Calculated properties

Au$_2$Co$_3$Ta$_2$ in R$\bar{3}$m / DFT (r2SCAN) / lattice constant a: 4.225 Å / c: 20.07 Å / D$_{calc}$: 14.97 g/cm³ / nearest-neighbor distance averaged over all atoms: 2.501 Å / separation of the closest pair of atoms: 2.417 Å
potassium tantalate in C2/m, neutral K vacancy (V$_\text{K}$), 30-atom supercell, referenced to the pure elements / GAM (remark: doubtful: it includes the strain energy of another functional's geometry) / formation energy E$_f$: 3.68 eV
Bi$_4$S$_5$Se in C2/m, (0 1 0) surface, 8.1-Å-thick slab / DFT (LDA) (remark: doubtful: it includes the strain energy of another functional's geometry) / surface formation energy: 0.39 J m-2
SnCd$_3$Se$_4$ in I$\bar{4}$2m, (1 0 0) surface, 9.4-Å-thick slab / AM05 (remark: doubtful: it includes the strain energy of another functional's geometry) / surface formation energy: 0.65 J m-2
In2Al2PSb3 in Cmm2 / DFT (r2SCAN) / polycrystalline transverse sound velocity: 2.494 km/s / Debye temperature Θ$_D$ from the average sound velocity: 267.0 K
MgYbGe in Pnma, (1 0 0) surface, 7.2-Å-thick slab / DFT (r2SCAN) / nearest-neighbor distance averaged over all atoms: 2.835 Å / geometric slab thickness excluding atomic radii: 6.544 Å / separation of the closest pair of atoms: 2.708 Å
CaGeSeO$_6$ in P312, (11$\bar{2}$0) surface, 9.8-Å-thick slab / hybrid DFT (HSE06) / calculated smallest direct gap: 4.171 eV
AlFeCu$_2$O$_4$ in P$\bar{3}$m1 / BEEF-vdW (remark: doubtful: it includes the strain energy of another functional's geometry) / E$_f$: -1.51 eV atom⁻¹
Ir$_5$La$_2$B$_4$ in Fmmm, neutral B vacancy (V$_\text{B}$), 33-site supercell / vdW-DF3-opt2 / DOS within ~0.4 eV of E$_F$: 0.227 states/eV per atom
LaNiCuSi2, (100) film, about 8 Å thick (on the ordered crystal's own axes), with Ag for the outermost Cu / hybrid DFT (HSE06) / work function: 4.05 eV
LaScIn in P4/nmm, Zn substituting for In, 1 in 8 / r2SCAN+D3(BJ)-ATM / energy of substitution: 0.77 eV
MnPt4Co3Ni in Imm2 / DFT-PBEsol / atomic volume: 12.9 Å³ per atom
Ir$_8$Ru, (110)-oriented film, approx. thickness: 12 Å, orientation: {100} (parent cubic basis), substitution: Co for outermost Ir / hybrid DFT (HSE06) / calculated E$_g$: 0.00 eV
VZr$_2$CN$_2$ in Imm2, (0 1 0) surface, 6.7-Å-thick slab / AM05 / work function: 2.77 eV
Mg$_2$SrH$_6$ in P$\bar{3}$1m, (10$\bar{1}$1) surface, 10.0-Å-thick slab / LAK / VBM depth below vacuum: 5.63 eV
Fe5CoPt2 in I4/mmm / PBEsol+DMFT / maximum long-time d-shell magnetic moment in the paramagnetic phase: 2.042 μ_B / maximum equal-time d-shell moment: 2.521 μ_B
VTiZr$_2$N$_4$ in R3m, (11$\bar{2}$0) surface, 4.6-Å-thick slab / DFT (r2SCAN) / surface formation energy: 2.68 J m-2
Ta2NbMo9 in Immm / hybrid DFT (HSE06) / calculated E$_g$: 0.00 eV
Al$_3$ZrHfSc in Imm2 / optB88-vdW / DOS within ~0.4 eV of E$_F$: 0.769 states/eV per atom
Ca4SnTe5 in I4/mmm / DFT (r2SCAN) (remark: doubtful: two programs disagree under PBEsol) / optical constant k at λ = 589 nm: 3.200
GaMoO$_4$ in I4$_1$md, (1 1 0) surface, 6.9-Å-thick slab / PBEsol+DMFT / calculated E$_g$: 0.00 eV
Sr2NiSi3 in Pmm2, Fe substituting for Ni, 1 in 4 / hybrid DFT (HSE06) (remark: doubtful) / energy of substitution: 0.92 eV
GaZnIrTi in F$\bar{4}$3m / WC (remark: doubtful: it includes the strain energy of another functional's geometry) / E$_f$: -0.52 eV atom⁻¹
Rh$_2$TiSi in I4/mmm / HSE12s+SOC / DOS within ~0.2 eV of E$_F$: 0.102 states/eV per atom
Ir$_{12}$TiHf$_3$ in P4/mmm, neutral Hf vacancy (V$_\text{Hf}$) (site 1 of 2), 32-site supercell / DFT (r2SCAN) / average outward relaxation of the first-neighbor shell around the defect: -0.095 Å / max. displacement of host atoms: 0.163 Å
HgAg$_2$SiSe$_3$Te in Cm / vdW-DF2 (remark: doubtful: it includes the strain energy of another functional's geometry) / E$_f$: -0.12 eV atom⁻¹
V8Ni in I4/mmm, neutral V vacancy (14-fold site), 27-atom cell, V-rich / hybrid DFT (HSE06) (remark: doubtful: it includes the strain energy of another functional's geometry) / formation energy E$_f$: 2.81 eV
In$_4$Au$_3$Sb$_2$ in Immm, (0 1 0) surface, 9.4-Å-thick slab / hybrid DFT (HSE06) / DOS within ~0.2 eV of E$_F$: 0.309 states/eV per atom
Ti$_3$Te$_2$ in I4/mmm / DFT (LDA) / DOS within ~0.2 eV of E$_F$: 0.843 states/eV per atom
Al$_2$La$_3$ in P4/mbm, substitutional Ga on the Al site (Ga$_\text{Al}$), 12.5% Ga substitution / hybrid DFT (HSE06) / DOS within ~0.4 eV of E$_F$: 0.881 states/eV per atom
Ca$_3$As$_2$P in P$\bar{6}$2m, substitutional Li on the Ca site (Li$_\text{Ca}$) (site 2 of 2), site fraction 1/18 / DFT (r2SCAN) / lattice constant a: 7.758 Å / c: 5.838 Å / average distance from the dopant site to its 6 nearest neighbors: 2.977 Å / volume change per atom: -0.755 %
In$_6$Pd$_2$Rh in P$\bar{3}$m1, (11$\bar{2}$0) surface, 8.9-Å-thick slab / MGGAC (remark: doubtful) / DOS within ~0.2 eV of E$_F$: 0.468 states/eV per atom